DFT results

| compound | space group | system | theory | remark | result |
|---|---|---|---|---|---|
| baddeleyite-type hafnium oxide | - | O–H defect pair (O_i–H_i), charge 0, spin 1/2, about C1 symmetry, nucleus: Hf with 8 O at 2.04 to 2.30 Å, 2.18 Å from the atom with the most spin | hybrid DFT (HSE06) | this charge is never the stable one; the isotropic part lacks core polarization | isotropic component of the ¹⁷⁷Hf hyperfine tensor -24.2 MHz; ¹⁷⁷Hf anisotropic hyperfine parameter b (A∥ = a + 2b) -0.92 MHz |
| anatase-structured TiO2 | - | (001)-oriented film under +3% biaxial strain, space group P41212 | DFT (LDA) | not checked against measurements | strain energy relative to the unstrained cell 57.9 meV per formula unit; average biaxial stress (+ tensile, − compressive) 9.3 GPa |
| reaction Mo(C6H6)2* → Mo(cyclo[CCHCHCHCHCH])(C6H6)* + H* on Mo(111) | - | - | optB88-vdW//rev-vdW-DF2 | this method puts whole depositions too far uphill | reaction energy for separately adsorbed reactants and products -3.75 eV |
| gas-phase reaction PI3 + NH3 → PI2(NH2) + HI | - | - | transition-state theory on r²SCAN-D4//PBE0-D3(BJ) | not checked against measurements; the barrier from the reactants' complex may be much higher | log10 of the pseudo-first-order rate constant in s⁻¹ at 100 Pa of co-reactant and 200 °C 0.0; log10 of the pseudo-first-order rate constant in s⁻¹ at 100 Pa of co-reactant and 300 °C 0.5; log10 of the pseudo-first-order rate constant in s⁻¹ at 100 Pa of co-reactant and 400 °C 0.9 |
| GaN (gallium nitride) | - | W in an interstitial position, charge +4, atom: W with 5 N at 1.78 to 2.24 Å and 5 Ga at 2.42 to 2.65 Å, part of the defect | r²SCAN ΔSCF | such values missed their lab check, which had only other elements; the reference defect: metastable, as the same atoms form a lower defect | ΔEB(W 4f) relative to W_i (q = 0) 4.40 eV; initial-state term of ΔEB(W 4f) (reference: interstitial W, defect charge 0) 4.33 eV; final-state relaxation contribution to the W 4f BE shift (reference: W interstitial at charge 0) 0.07 eV |
| solid C8H12GeO8 (SMILES CC(=O)[O][Ge]([O]C(C)=O)([O]C(C)=O)[O]C(C)=O) | - | molecular crystal, space group P-421c, Z = 2 in the primitive cell, hypothetical structure based on the Si analogue | rev-vdW-DF2 | this method missed its lab check on differences between like compounds; this functional's sublimation energies depend on the pseudopotentials | sublimation energy excluding zero-point and thermal contributions 119.4 kJ/mol; solid-to-gas enthalpy change at 298 K 113.7 kJ/mol; energy cost of breaking up the lattice into free molecules without geometry relaxation 136.5 kJ/mol; single-molecule energy change on optimisation in vacuo from the solid-state geometry -17.1 kJ/mol |
| gaseous RhClBr | - | name: bromochlororhodium | ωB97M-V//ωB97X-D3(BJ) | - | Rh 4d character of the excess-electron orbital in the relaxed anion 61 %; Rh 5s character of the excess-electron orbital in the relaxed anion 26 %; Cl 3p character of the excess-electron orbital in the relaxed anion 6 %; Br 4p character of the excess-electron orbital in the relaxed anion 6 %; r.m.s. radius of the attached electron's orbital in the geometry-optimised anion 1.5 Å |
| initial complex formed by NiCl2 and SiH4 en route to Ni(SiH3)Cl and HCl via gas-phase silylation | - | total spin 1 | r²SCAN-D4//ωB97X-D3(BJ) | not checked against measurements | relative enthalpy ΔH at 298 K (isolated reactants taken as zero) -30.6 kJ/mol |
| SiO2(101) (α-cristobalite, single SiOH: 4.9 nm⁻²) | - | C atom (bonded to H and 3 C; one of 3 alike) of intact adsorbed La(iPrCp)3, surface concentration Γ = 0.61 nm⁻² | PBEsol ΔSCF on r²SCAN+rVV10 geometries | not checked against measurements | core-level C 1s binding-energy shift (relative to C bonded to H and 3 C in gaseous La(iPrCp)3) -0.53 eV |
| clean (111) surface of bixbyite Y2O3 | - | reaction YCl3* + NH3(g) → YCl3(NH3)* at a top Y atom (originally bonded to 5 O), 1.94 nm² slab cell | RPBE//r²SCAN+rVV10 | not checked against measurements; a state may be metastable | ΔE_uptake of the ligand 0.14 eV |
| the reaction CH3CHCH2* → CH2CHCH2* + H* on Rh(111) precovered with 9.9 CO per nm² | - | 1.01 nm² cell | harmonic transition-state theory on rev-vdW-DF2 | this method missed its lab check on clean surfaces' barriers | log10 of the forward rate coefficient in s⁻¹ at 200 °C 10.6; log10 of the forward rate coefficient in s⁻¹ at 300 °C 10.9; log10 of the forward rate coefficient in s⁻¹ at 400 °C 11.2; log10 of the reverse rate constant in s⁻¹ at 300 °C, per site at unit coverages 8.8 |
| LaRu3Si2 | P6/mmm | r2SCAN lattice parameters and atomic positions | r²SCAN with spin–orbit coupling | - | average Fermi velocity 4.15 ×10⁵ m/s |